Crystal  Symmetry  Theory  Bulk modulus K [GPa]
CaNi4Ir  Cmmm  r2SCAN  145